Simulation summary

| Formula | Space group | Method | Result |
|---|---|---|---|
| YRh6P4 | P-6 | r2SCAN meta-GGA | absorptive part of the interband relative permittivity at 3 eV 14; absorptive part of the interband relative permittivity at 5 eV 10 |
| N1 Ru2 Ta4 | Fd-3m, #227 | r2SCAN meta-GGA | absorptive part of the interband relative permittivity at 0.5 eV 109; absorptive part of the interband relative permittivity at 0.75 eV 82; absorptive part of the interband relative permittivity at 1 eV 57; absorptive part of the interband relative permittivity at 1.25 eV 42; absorptive part of the interband relative permittivity at 1.5 eV 32; absorptive part of the interband relative permittivity at 2 eV 24 |
| FeRh4ZnAl2 | P4/mmm | r2SCAN meta-GGA | absorptive part of the interband relative permittivity at 0.5 eV 16; absorptive part of the interband relative permittivity at 0.75 eV 25; absorptive part of the interband relative permittivity at 1 eV 20; absorptive part of the interband relative permittivity at 1.25 eV 24; absorptive part of the interband relative permittivity at 1.5 eV 24; absorptive part of the interband relative permittivity at 2 eV 24 |
| Ge2 Ni1 Sr1 | R-3m, #166 | r2SCAN meta-GGA | absorptive part of the interband relative permittivity at 3 eV 8.9; absorptive part of the interband relative permittivity at 5 eV 9.4 |
| La2Pt4AgSi3 | P-4m2 | r2SCAN meta-GGA | absorptive part of the interband relative permittivity at 3 eV 11; absorptive part of the interband relative permittivity at 5 eV 7.9 |
| Al1 Mg5 Rh6 | Immm, #71 | r2SCAN meta-GGA | absorptive part of the interband relative permittivity at 0.5 eV 43; absorptive part of the interband relative permittivity at 0.75 eV 21; absorptive part of the interband relative permittivity at 1 eV 13; absorptive part of the interband relative permittivity at 1.25 eV 7.9; absorptive part of the interband relative permittivity at 1.5 eV 8.9; absorptive part of the interband relative permittivity at 2 eV 13 |
| ordered LaIr2In0.5Ga1.5 | P-4m2, #115 | r2SCAN meta-GGA | absorptive part of the interband relative permittivity at 0.5 eV 47; absorptive part of the interband relative permittivity at 0.75 eV 42; absorptive part of the interband relative permittivity at 1 eV 24; absorptive part of the interband relative permittivity at 1.25 eV 25; absorptive part of the interband relative permittivity at 1.5 eV 29; absorptive part of the interband relative permittivity at 2 eV 23 |
| ScNiAs | P63mc | r2SCAN meta-GGA | absorptive part of the interband relative permittivity at 3 eV 15; absorptive part of the interband relative permittivity at 5 eV 9.4 |
| Ga3 U1 | Pm-3m, #221 | r2SCAN meta-GGA | absorptive part of the interband relative permittivity at 0.5 eV 18; absorptive part of the interband relative permittivity at 0.75 eV 24; absorptive part of the interband relative permittivity at 1 eV 36; absorptive part of the interband relative permittivity at 1.25 eV 34; absorptive part of the interband relative permittivity at 1.5 eV 29; absorptive part of the interband relative permittivity at 2 eV 32 |
| Cu2 Ni1 Sc1 | I4/mmm, #139 | r2SCAN meta-GGA | absorptive part of the interband relative permittivity at 3 eV 20; absorptive part of the interband relative permittivity at 5 eV 8.1 |
| Au1 Ni5 Zn6 | Cmmm, #65 | r2SCAN meta-GGA | absorptive part of the interband relative permittivity at 0.5 eV 23; absorptive part of the interband relative permittivity at 0.75 eV 21; absorptive part of the interband relative permittivity at 1 eV 20; absorptive part of the interband relative permittivity at 1.25 eV 20; absorptive part of the interband relative permittivity at 1.5 eV 18; absorptive part of the interband relative permittivity at 2 eV 13 |
| Os3Sn7 | Im-3m | r2SCAN meta-GGA | absorptive part of the interband relative permittivity at 0.5 eV 58; absorptive part of the interband relative permittivity at 0.75 eV 39; absorptive part of the interband relative permittivity at 1 eV 32; absorptive part of the interband relative permittivity at 1.25 eV 17; absorptive part of the interband relative permittivity at 1.5 eV 8.8; absorptive part of the interband relative permittivity at 2 eV 8.1 |